When BaEr2Si3O10 (space group P21/m) is calculated with r²SCAN, the principal component of the electric field gradient at the barium site is 10.2 ×10²¹ V/m², the electric field gradient asymmetry η at the barium nucleus is 0.19, the magnitude of e²qQ/h at the Ba site is 58.4 MHz and the frequency of the uppermost Ba NQR line is 29.4 MHz.